Computed values

[PBE0-D3(BJ)//ωB97X-D3(BJ)] capture of a free electron by vapor-phase Mo(CO)(PH3) with dissociation to Mo(CO)⁻ + PH3 (remark: not checked against measurements; a ground state's spin is unsure; the neutral has a lower form): thermochemical threshold at 0 K = 0.41 eV
[ωB97M-V//ωB97X-D3(BJ)] gas-phase dissociative ionization e⁻ + In(OiPr)2 → In(OiPr)⁺ + OiPr + 2 e⁻ (remark: not checked against measurements): thermochemical threshold at 0 K = 9.41 eV
[r²SCAN-D4//ωB97X-D3(BJ)] the gas-phase dissociative ionization e⁻ + TiMe4 → TiMe3⁺ + CH3 + 2 e⁻ (remark: not checked against measurements): thermochemical threshold at 0 K = 9.45 eV
[CCSD(T)//ωB97X-D3(BJ)] gas-phase ion-pair formation e⁻ + InH2Et → InH2⁻ + C2H5⁺ + e⁻ (remark: not checked against measurements): thermochemical threshold at 0 K = 9.21 eV
[ωB97M-V//ωB97X-D3(BJ)] RuBr(CO)3⁻ formation by electron attachment to gas-phase RuBr2(CO)3 with loss of a neutral bromine atom (remark: not checked against measurements): thermochemical threshold at 0 K = -0.27 eV
[r²SCAN-D4//ωB97X-D3(BJ)] gas-phase dissociative electron attachment e⁻ + FeCpCl(CO)2 → FeCpCl(CO)⁻ + CO (remark: not checked against measurements; a ground state's spin is unsure): thermochemical threshold at 0 K = -0.22 eV
[B2GP-PLYP-D3(BJ)//ωB97X-D3(BJ)] TiH⁻ formation by electron attachment to gas-phase Ti(O)H with loss of a neutral oxygen atom (remark: not checked against measurements): thermochemical threshold at 0 K = 6.54 eV
[r²SCAN-D4//ωB97X-D3(BJ)] loss of Br⁻ from CCl2BrI on gas-phase electron attachment to leave neutral CCl2I (remark: not checked against measurements): thermochemical threshold at 0 K = -1.28 eV
[B2GP-PLYP-D3(BJ)//ωB97X-D3(BJ)] the gas-phase dissociative ionization e⁻ + ReO2Cl3 → ReOCl3⁺ + O + 2 e⁻ (remark: not checked against measurements): thermochemical threshold at 0 K = 13.56 eV
[ωB97M-V//ωB97X-D3(BJ)] loss of F⁻ from SnF3(OH) on gas-phase electron attachment to leave neutral SnF2(OH) (remark: not checked against measurements): thermochemical threshold at 0 K = 1.26 eV
[PBE0-D3(BJ)//ωB97X-D3(BJ)] gas-phase negative ion production via e⁻ + CH3CF=CH2 → CH3CCH2 + F⁻, parent molecule: 2-fluoropropene (remark: not checked against measurements): thermochemical threshold at 0 K = 2.00 eV
[CCSD(T)//ωB97X-D3(BJ)] MoO⁻ formation by electron attachment to gas-phase MoOBr with loss of a neutral bromine atom (remark: not checked against measurements; some of this molecule's thresholds have a large triples correction; a ground state's spin is unsure): thermochemical threshold at 0 K = 2.89 eV
[CCSD(T)//ωB97X-D3(BJ)] gas-phase dissociative electron attachment e⁻ + ZnEt(NH2) → Zn(NH2)⁻ + C2H5 (remark: not checked against measurements): thermochemical threshold at 0 K = 1.89 eV
[PBE0-D3(BJ)//ωB97X-D3(BJ)] gas-phase electron-impact dissociative ionization e + MoO2FCl → MoOFCl⁺ + O + 2e (remark: not checked against measurements): thermochemical threshold at 0 K = 15.37 eV
[ωB97M-V//ωB97X-D3(BJ)] gas-phase EI fragmentation pathway C2H4 + e⁻ → C2H3 + H⁺ + 2e⁻, parent molecule: ethylene: thermochemical threshold at 0 K = 18.15 eV
[B2GP-PLYP-D3(BJ)//ωB97X-D3(BJ)] gas-phase dissociative ionization e⁻ + SnH2(OMe) → SnH(OMe) + H⁺ + 2 e⁻ (remark: not checked against measurements): thermochemical threshold at 0 K = 14.94 eV
[PBE0-D3(BJ)//ωB97X-D3(BJ)] gas-phase ion-pair formation e⁻ + Zn(dmae) → Zn⁺ + dmae⁻ + e⁻, dmae: 2-dimethylaminoethoxo (remark: not checked against measurements): thermochemical threshold at 0 K = 9.27 eV
[PBE0-D3(BJ)//ωB97X-D3(BJ)] gas-phase ion-pair formation e⁻ + SeH(vinyl) → Se(vinyl)⁺ (rearranged) + H⁻ + e⁻ (remark: not checked against measurements; a ground state's spin is unsure): thermochemical threshold at 0 K = 10.91 eV
[B2GP-PLYP-D3(BJ)//ωB97X-D3(BJ)] gas-phase dissociative electron attachment e⁻ + MoO(OEt) → Mo(OEt)⁻ + O (remark: not checked against measurements): thermochemical threshold at 0 K = 6.34 eV
[B2GP-PLYP-D3(BJ)//ωB97X-D3(BJ)] the gas-phase dissociative ionization e⁻ + Ge2H4 → GeH2GeH + H⁺ + 2 e⁻, parent molecule: digermene (remark: not checked against measurements): thermochemical threshold at 0 K = 16.37 eV
[PBE0-D3(BJ)//ωB97X-D3(BJ)] BHF⁻ formation by electron attachment to gas-phase BHFCl with loss of a neutral chlorine atom (remark: not checked against measurements): thermochemical threshold at 0 K = 5.08 eV
[r²SCAN-D4//ωB97X-D3(BJ)] SiH2(NC4H8)⁻ formation by electron attachment to gas-phase SiH3(NC4H8) with loss of a neutral hydrogen atom, ligand: pyrrolidino (remark: not checked against measurements): thermochemical threshold at 0 K = 2.57 eV
[CCSD(T)//ωB97X-D3(BJ)] the gas-phase dissociative electron attachment e⁻ + CHF2CN → CHFCN + F⁻, parent molecule: difluoroacetonitrile (remark: not checked against measurements): thermochemical threshold at 0 K = 1.23 eV
[B2GP-PLYP-D3(BJ)//ωB97X-D3(BJ)] dissociative (e, 2e) ionization of an isolated (AlBr3)2 cluster into AlBr3⁺ and AlBr3 (remark: not checked against measurements): thermochemical threshold at 0 K = 11.71 eV
[PBE0-D3(BJ)//ωB97X-D3(BJ)] fragmentation of a free MgS molecule into Mg⁺ + S⁻ by inelastic electron scattering (remark: not checked against measurements): thermochemical threshold at 0 K = 7.59 eV
[PBE0-D3(BJ)//ωB97X-D3(BJ)] electron-attachment-induced dissociation of gaseous AlH(OH2) into H and isomerized Al(OH2)⁻ (remark: not checked against measurements; a structure keeps a stray imaginary mode): thermochemical threshold at 0 K = 0.26 eV
[PBE0-D3(BJ)//ωB97X-D3(BJ)] gas-phase EI fragmentation pathway RuH2Cl + e⁻ → RuHCl + H⁺ + 2e⁻ (remark: not checked against measurements; a species has a lower, rearranged form; a ground state's spin is unsure): thermochemical threshold at 0 K = 16.04 eV
[CCSD(T)//ωB97X-D3(BJ)] the gas-phase ion-pair formation e⁻ + SeO2Cl → SeO2⁺ + Cl⁻ + e⁻ (remark: not checked against measurements): thermochemical threshold at 0 K = 8.66 eV
[B2GP-PLYP-D3(BJ)//ωB97X-D3(BJ)] the gas-phase dissociative electron attachment e⁻ + SiH2FI → SiHFI⁻ + H (remark: not checked against measurements): thermochemical threshold at 0 K = 1.51 eV
[CCSD(T)//ωB97X-D3(BJ)] loss of H⁻ from N2H2 on gas-phase electron attachment to leave neutral N2H, parent molecule: diazene (remark: not checked against measurements): thermochemical threshold at 0 K = 1.95 eV
[r²SCAN-D4//ωB97X-D3(BJ)] gas-phase ion-pair formation e⁻ + Si(NiPr2) → Si⁻ + NiPr2⁺ (rearranged) + e⁻ (remark: not checked against measurements): thermochemical threshold at 0 K = 7.47 eV
[r²SCAN-D4//ωB97X-D3(BJ)] gas-phase dissociative ionization e⁻ + Mo(NtBu)2 → Mo(NtBu)⁺ + NtBu + 2 e⁻ (remark: not checked against measurements; a ground state's spin is unsure): thermochemical threshold at 0 K = 10.57 eV